Calculated properties

- HfZr2NbO8 [Pmm2, no. 25]: PBE formation energy -3.16 eV/atom
- ordered Si0.5Ge0.5 [P3m1, no. 156]: r²SCAN formation energy 0.03 eV/atom
- PbCdSe2 [P-6m2, no. 187]: r²SCAN (remark: doubtful: it includes the strain energy of another functional's geometry) formation energy -0.45 eV/atom
- SnMgS2 [P4/mmm, no. 123]: LDA formation energy -1.09 eV/atom
- MnCoTi2O6 [R3]: PBE (remark: doubtful: it includes the strain energy of another functional's geometry) formation energy -2.19 eV/atom
- Mg2CdZnSe4 [Cm]: PBE formation energy -0.95 eV/atom
- CuAl3 [R-3m, no. 166]: PET-OMat-S (machine-learned potential) formation energy -0.07 eV/atom
- manganese phosphorus trisulfide [C2/m, no. 12]: r²SCAN (remark: not the ground state; doubtful: it includes the strain energy of another functional's geometry) formation energy -0.68 eV/atom
- HfPtS4 [P2/m, no. 10]: rSCAN (remark: doubtful: it includes the strain energy of another functional's geometry) formation energy -1.04 eV/atom
- Ba2GaSbO6 [P4/mmm]: PBE formation energy -2.10 eV/atom
- GeC [P63/mmc]: PET-OMAD-S (machine-learned potential) (remark: doubtful: it includes the strain energy of another functional's geometry) formation energy 1.31 eV/atom
- Hf2PbSiO8 [I-4m2]: r²SCAN (remark: doubtful: it includes the strain energy of another functional's geometry) formation energy -2.79 eV/atom
- In2GeSiO7 [Cm, no. 8]: PBEsol (remark: doubtful: it includes the strain energy of another functional's geometry) formation energy -1.98 eV/atom
- ordered AlP0.5As0.25Sb0.25 [Pmm2, no. 25]: PET-OMAD-S (machine-learned potential) formation energy -0.39 eV/atom
- VNbO4 [I-4m2, no. 119]: SCAN (remark: doubtful: it includes the strain energy of another functional's geometry) formation energy -2.84 eV/atom
- TlCu7O4 [C2/m]: MACE-MPA-0 (machine-learned potential) formation energy -0.51 eV/atom